amorphous Ga-Zn oxide (Ga:Zn = 2:1), O atom (bonded to 2 Ga and 1 Zn; 3.21 Å from the defect) at an O vacancy (charge 0; the missing O was bonded to 2 Ga and 1 Zn; nearest metals Ga at 1.4 Å, Ga at 1.6 Å, Zn at 2.4 Å, Ga at 3.1 Å and Ga at 3.3 Å) by DFT-r2SCAN (remark: such values missed their lab check; a learned potential made the glass) -> ¹⁷O QCC (C_Q) 4.08 MHz, quadrupolar asymmetry parameter η_Q 0.80
non-crystalline In–Ga–Zn oxide with [In]:[Ga]:[Zn] = 1:4:1, O atom (bonded to 1 In and 2 Ga; 1.86 Å from the defect) at interstitial H (charge +1; as a hydroxyl; nearest metals Ga at 2.4 Å, Ga at 2.4 Å, Ga at 2.7 Å, In at 3.1 Å and Ga at 3.1 Å) by HSE06 on r2SCAN geometries (remark: such values missed their lab check; a learned potential made the glass) -> ¹⁷O QCC (C_Q) 4.49 MHz
a-InGaO (In:Ga = 2:1), O atom (bonded to 4 In; 3.65 Å from the defect) at interstitial H (charge +1; as a hydroxyl; nearest metals In at 2.5 Å, In at 2.5 Å, In at 2.8 Å, In at 3.0 Å and In at 3.1 Å) by LAK on r2SCAN geometries (remark: such values missed their lab check; a learned potential made the glass) -> ¹⁷O QCC (C_Q) 1.80 MHz
amorphous Ga-Zn oxide (Ga:Zn = 1:1), O atom (bonded to 1 Ga and 2 Zn; 3.46 Å from the defect) at interstitial H (charge -1; as H on metal; nearest metals Ga at 1.5 Å, Zn at 2.8 Å, Zn at 2.9 Å, Ga at 3.1 Å and Ga at 3.2 Å) by HSE06 on r2SCAN geometries (remark: such values missed their lab check; a learned potential made the glass; usually not the lowest form at this charge) -> ¹⁷O QCC (C_Q) 5.60 MHz
non-crystalline In–Ga–Zn oxide with [In]:[Ga]:[Zn] = 3:2:1, O atom (bonded to 3 Ga; 2.90 Å from the defect) at an O vacancy holding one H (charge -1; as H on metal; the missing O was bonded to 2 In and 2 Ga; nearest metals Ga at 1.6 Å, In at 2.1 Å, Ga at 2.2 Å, In at 2.8 Å and Zn at 3.4 Å) by DFT-r2SCAN (remark: such values missed their lab check; a learned potential made the glass; it may ionize in a larger cell; metals trap two of the electrons, and in HSE06 such forms are almost never as stable as charge +1) -> ¹⁷O QCC (C_Q) 6.04 MHz, quadrupolar asymmetry parameter η_Q 0.28
amorphous InGaZnO4, O atom (bonded to 1 In and 2 Ga; 3.76 Å from the defect) at an O vacancy with one H 2.7 Å away (charge -1; as H on metal; the missing O was bonded to 1 In and 2 Zn; the metals nearest to the vacant site are Zn at 1.2 Å, Zn at 1.8 Å, In at 2.3 Å, Ga at 2.9 Å and Ga at 2.9 Å) by DFT-r2SCAN (remark: such values missed their lab check; a learned potential made the glass; metals trap two of the electrons, and in HSE06 such forms are almost never as stable as charge +1) -> ¹⁷O QCC (C_Q) 4.60 MHz, quadrupolar asymmetry parameter η_Q 0.24
amorphous In-Ga-Zn oxide (In:Ga:Zn = 2:3:1), O atom (bonded to 2 In and 1 Ga at 1.84 to 2.15 Å), defect-free, quenched sample 7 by HSE06 on r2SCAN geometries (remark: such values missed their lab check; a learned potential made the glass) -> ¹⁷O QCC (C_Q) 5.26 MHz
a-GaZnO (Ga:Zn = 5:1), O atom (bonded to 3 Ga at 1.84 to 2.03 Å) (the higher in coupling of 2 such), no defects, quench #4 by DFT-r2SCAN (remark: such values missed their lab check; a learned potential made the glass) -> ¹⁷O QCC (C_Q) 5.45 MHz, quadrupolar asymmetry parameter η_Q 0.30
amorphous In-Ga oxide (In:Ga = 1:5), O atom (bonded to 2 In and 1 Ga; 3.29 Å from the defect) at interstitial H (charge +1; as a hydroxyl; nearest metals Ga at 2.3 Å, In at 2.4 Å, Ga at 2.5 Å, In at 2.7 Å and Ga at 2.8 Å) by DFT-r2SCAN (remark: such values missed their lab check; a learned potential made the glass) -> ¹⁷O QCC (C_Q) 4.77 MHz, quadrupolar asymmetry parameter η_Q 0.28
amorphous In-Ga-Zn oxide (In:Ga:Zn = 2:1:3), O atom (bonded to 1 In and 3 Zn; 2.53 Å from the defect) at an O vacancy (charge 0; the missing O was bonded to 2 In and 2 Zn; nearest metals Zn at 1.4 Å, In at 1.8 Å, Zn at 1.9 Å, In at 2.5 Å and In at 3.5 Å) by DFT-r2SCAN (remark: such values missed their lab check; a learned potential made the glass) -> ¹⁷O QCC (C_Q) -1.33 MHz, quadrupolar asymmetry parameter η_Q 0.61
a-InZnO (In:Zn = 5:1), O atom (bonded to 4 In; to 3 In without the defect; 3.94 Å from the defect) at an O vacancy (charge +2; the missing O was bonded to 4 In; nearest metals In at 2.1 Å, In at 2.4 Å, In at 2.6 Å, In at 3.1 Å and In at 3.1 Å) by HSE06 on r2SCAN geometries (remark: such values missed their lab check; a learned potential made the glass) -> ¹⁷O QCC (C_Q) -2.45 MHz
amorphous In-Ga-Zn oxide (In:Ga:Zn = 1:3:6), O atom (bonded to 1 Ga and 2 Zn at 1.83 to 1.93 Å), defect-free, quenched sample 8 by HSE06 on r2SCAN geometries (remark: such values missed their lab check; a learned potential made the glass) -> ¹⁷O QCC (C_Q) 4.38 MHz
a-GaZnO (Ga:Zn = 1:5), O atom (bonded to 4 Zn; 2.59 Å from the defect) at interstitial H (charge -1; as H on metal; nearest metals Zn at 1.8 Å, Zn at 1.8 Å, Zn at 2.6 Å, Zn at 2.8 Å and Zn at 2.8 Å) by LAK on r2SCAN geometries (remark: such values missed their lab check; a learned potential made the glass; usually not the lowest form at this charge) -> ¹⁷O QCC (C_Q) -1.73 MHz
a-InGaO (In:Ga = 3:1), O atom (bonded to 4 In; 3.65 Å from the defect) at an O vacancy (charge +2; the missing O was bonded to 4 In; nearest metals In at 2.1 Å, In at 2.2 Å, In at 2.4 Å, In at 2.6 Å and In at 3.5 Å) by LAK on r2SCAN geometries (remark: such values missed their lab check; a learned potential made the glass; the structure isn't a minimum in HSE06; the sign means little, as η is near 1) -> ¹⁷O QCC (C_Q) -1.74 MHz
a-InGaO (In:Ga = 1:1), O atom (bonded to 1 In and 2 Ga; 3.49 Å from the defect) at interstitial H (charge -1; as a hydroxyl; nearest metals Ga at 2.3 Å, Ga at 2.6 Å, In at 2.6 Å, Ga at 2.7 Å and In at 2.7 Å) by HSE06 on r2SCAN geometries (remark: such values missed their lab check; a learned potential made the glass; metals trap two of the electrons, and in HSE06 such forms are almost never as stable as charge +1; includes a lasting rearrangement of the glass) -> ¹⁷O QCC (C_Q) 4.35 MHz
a-InGaO (In:Ga = 1:2), O atom (bonded to 1 In and 2 Ga; 3.43 Å from the defect) at interstitial H (charge +1; as a hydroxyl; nearest metals Ga at 2.4 Å, Ga at 2.5 Å, In at 3.0 Å, Ga at 3.2 Å and Ga at 3.3 Å) by DFT-r2SCAN (remark: such values missed their lab check; a learned potential made the glass; includes a lasting rearrangement of the glass) -> ¹⁷O QCC (C_Q) 3.90 MHz, quadrupolar asymmetry parameter η_Q 0.69
amorphous In-Ga-Zn oxide (In:Ga:Zn = 4:1:1), O atom (bonded to 3 In; 1.81 Å from the defect) at interstitial H (charge -1; as a hydroxyl; nearest metals In at 2.5 Å, In at 2.7 Å, In at 2.8 Å, In at 3.2 Å and In at 3.3 Å) by DFT-r2SCAN (remark: such values missed their lab check; a learned potential made the glass; metals trap two of the electrons, and in HSE06 such forms are almost never as stable as charge +1; includes a lasting rearrangement of the glass) -> ¹⁷O QCC (C_Q) 4.16 MHz, quadrupolar asymmetry parameter η_Q 0.38
amorphous In-Ga-Zn oxide (In:Ga:Zn = 5:1:6), O atom (bonded to 1 In and 3 Zn; 3.26 Å from the defect) at an O vacancy with one H 3.2 Å away (charge -1; as H on metal; the missing O was bonded to 1 In, 1 Ga and 1 Zn; the metals nearest to the vacant site are In at 1.7 Å, In at 2.0 Å, In at 2.3 Å, Zn at 2.3 Å and Zn at 3.7 Å) by DFT-r2SCAN (remark: such values missed their lab check; a learned potential made the glass; the structure isn't a minimum in HSE06; metals trap two of the electrons, and in HSE06 such forms are almost never as stable as charge +1) -> ¹⁷O QCC (C_Q) 2.24 MHz, quadrupolar asymmetry parameter η_Q 0.18
amorphous Ga2O3, O atom (bonded to 3 Ga; 3.85 Å from the defect) at interstitial H (charge +1; as a hydroxyl; nearest metals Ga at 2.5 Å, Ga at 2.5 Å, Ga at 2.7 Å, Ga at 2.9 Å and Ga at 3.1 Å) by DFT-r2SCAN (remark: such values missed their lab check; a learned potential made the glass) -> ¹⁷O QCC (C_Q) 6.42 MHz, quadrupolar asymmetry parameter η_Q 0.38
a-InZnO (In:Zn = 1:2), O atom (bonded to 1 In and 3 Zn; 2.57 Å from the defect) at an O vacancy with one H 2.5 Å away (charge -1; as H on metal; the missing O was bonded to 1 In and 3 Zn; the metals nearest to the vacant site are In at 1.6 Å, Zn at 1.8 Å, Zn at 1.8 Å, Zn at 2.1 Å and In at 3.4 Å) by DFT-r2SCAN (remark: such values missed their lab check; a learned potential made the glass; it may ionize in a larger cell; metals trap two of the electrons, and in HSE06 such forms are almost never as stable as charge +1) -> ¹⁷O QCC (C_Q) 2.10 MHz, quadrupolar asymmetry parameter η_Q 0.51
a-InZnO (In:Zn = 1:1), O atom (bonded to 2 In and 1 Zn; to 2 In and 2 Zn without the defect; 3.47 Å from the defect) at an O vacancy with one H 2.0 Å away (charge -1; as H on metal; the missing O was bonded to 1 In and 3 Zn; the metals nearest to the vacant site are In at 1.6 Å, Zn at 1.9 Å, Zn at 2.1 Å, Zn at 2.6 Å and Zn at 3.3 Å) by LAK on r2SCAN geometries (remark: such values missed their lab check; a learned potential made the glass; it may ionize in a larger cell; metals trap two of the electrons, and in HSE06 such forms are almost never as stable as charge +1) -> ¹⁷O QCC (C_Q) 4.15 MHz
amorphous In-Ga-Zn oxide (In:Ga:Zn = 1:1:2), O atom (bonded to 2 Ga and 1 Zn; 3.24 Å from the defect) at an O vacancy (charge 0; the missing O was bonded to 2 Ga and 1 Zn; nearest metals Ga at 1.5 Å, Ga at 1.7 Å, Zn at 2.0 Å, Zn at 3.5 Å and Ga at 3.6 Å) by DFT-r2SCAN (remark: such values missed their lab check; a learned potential made the glass) -> ¹⁷O QCC (C_Q) 4.82 MHz, quadrupolar asymmetry parameter η_Q 0.64
amorphous In-Ga-Zn oxide (In:Ga:Zn = 3:1:1), O atom (bonded to 4 In at 2.13 to 2.29 Å), defect-free, quenched sample 6 by DFT-r2SCAN (remark: such values missed their lab check; a learned potential made the glass) -> ¹⁷O QCC (C_Q) -3.24 MHz, quadrupolar asymmetry parameter η_Q 0.56
amorphous In-Zn oxide (In:Zn = 2:1), O atom (bonded to 3 In; 3.69 Å from the defect) at interstitial H (charge -1; as a hydroxyl; nearest metals In at 2.6 Å, In at 2.8 Å, In at 2.8 Å, In at 2.8 Å and In at 3.2 Å) by DFT-r2SCAN (remark: such values missed their lab check; a learned potential made the glass; it may ionize in a larger cell; metals trap two of the electrons, and in HSE06 such forms are almost never as stable as charge +1; includes a lasting rearrangement of the glass) -> ¹⁷O QCC (C_Q) 4.74 MHz, quadrupolar asymmetry parameter η_Q 0.35